DFT results

LDA predicts that Mg3Ag5 (Cmmm) has a net magnetic moment μ of 0.0 μB/atom. r²SCAN predicts that Sr4Ta2O9 (P-3c1) has a ΔH_f of -3.2 eV atom⁻¹. r²SCAN gives Ca15Ru(O2)16 (I4/mmm) a density of 3.51 g/cm³, an energy relative to competing phases of 212 meV per atom and an E_coh per atom of 4.59 eV atom⁻¹. r²SCAN predicts that NaCu6Rh9O18 (No. 12) has a density of 6.53 g/cm³, an energy relative to competing phases of 29 meV per atom, an E_coh per atom of 4.53 eV atom⁻¹ and an electronic DOS g(E_F) of 0.30 per eV per atom. r²SCAN predicts that NbTcO4 (No. 60) has an elastic shear modulus of 115 GPa and a tensile modulus of 300 GPa. HSE06, as a correction to r²SCAN gives the (201) face of rynersonite (CaTa2O6) (against: InP) an ionization potential from the HSE06 hybrid functional of 7.54 eV and a HSE06 electron affinity of 2.38 eV. r²SCAN gives the Lu2C(01-12) surface (No. 164) a workfunction of 3.0 eV. HSE predicts that AgZn2InS4 (No. 7) has a net magnetic moment μ of 0.0 μB/atom. GGA-PBEsol predicts that Ca2Cu2Ga (No. 71) has a density of 4.60 g/cm³ and an electronic DOS g(E_F) of 0.47 per eV per atom. HSE gives BiInO3 (No. 161) a calculated min. direct gap of 4.44 eV. r²SCAN+rVV10 predicts that KPdVO4 (No. 2) has a volume of 15 A^3/atom. r²SCAN gives Pb3BiRu4O14 (No. 5) a volume of 13 A^3/atom. RPBE predicts that the TlCoRhO4(010) surface (No. 59) (remark: relaxed again to a volume 9% larger than its try's) has a RPBE ΔE_ads(*O) of 3.45 eV. r²SCANh predicts that Nb7TcB8O32 (I-42m) has a volume of 9 A^3/atom. a learned potential (on structures that it relaxed and DFT didn't) predicts that NiAs-type MgSe (ion: Mg, by: vacancy, directions: 1) has a Mg vacancy migration barrier along the lowest-energy path (machine-learning potential) of 0.32 eV. r²SCAN+rVV10 gives CsAgTe (No. 51) a volume of 40 A^3/atom. r²SCAN gives Nb2MoCN2 (No. 38) a ΔH_f of -0.9 eV atom⁻¹. G0W0@r²SCAN predicts that SnTeO4F2 (P2/c) has a calculated E_g (G0W0) of 4.06 eV. HSE gives Ti3O3N2 (No. 36) a calculated band gap E_g of 2.8 eV. r²SCAN gives the (111) surface of Ti3Co2BeO (Fd-3m) an E_surf of 2.2 J/m². HSE06, as a correction to r²SCAN+rVV10 predicts that the Cd4ZnTe5(11-20) surface (No. 160) has an ionization potential from the HSE06 hybrid functional of 5.61 eV and a depth of the HSE06 conduction band edge below the vacuum level at the most stable surface of 3.93 eV. r²SCAN predicts that the (100) surface of La4V3O12(PO4) (P1) has an E_surf of 0.6 J/m². r²SCAN gives CuMg14AlO16 (No. 47) a ΔH_f of -2.8 eV atom⁻¹. r²SCAN+rVV10 gives Pd3Tl3Bi4 (No. 220) a ΔH_f of -0.1 eV atom⁻¹.